Calculated properties

According to r2SCAN+U+rVV10, CH7ClCuN2O6 (space group #62) has a mean Bader charge on copper atoms of 1.18 e, a mean Bader charge on carbon atoms of 1.69 e, a mean Bader charge on oxygen atoms of -1.11 e, a mean Bader charge on nitrogen atoms of -1.15 e, a mean Bader charge on hydrogen atoms of 0.40 e and a mean Bader charge on chlorine atoms of 3.31 e.
At the DFT-r2SCAN level, Sc4CSe3 (space group #139) shows a mean Bader charge on scandium atoms of 1.65 e, a mean Bader charge on carbon atoms of -2.19 e and a mean Bader charge on selenium atoms of -1.47 e.
According to r2SCAN+U+rVV10, Rb2CuBr3Cl (space group #71) has a mean Bader charge on rubidium atoms of 0.85 e, a mean Bader charge on copper atoms of 0.85 e, a mean Bader charge on bromine atoms of -0.63 e and a mean Bader charge on chlorine atoms of -0.67 e.
According to DFT-r2SCAN, Ru3IrGa4 (space group #47) has a mean Bader charge on ruthenium atoms of -0.56 e, a mean Bader charge on iridium atoms of -0.96 e and a mean Bader charge on gallium atoms of 0.66 e.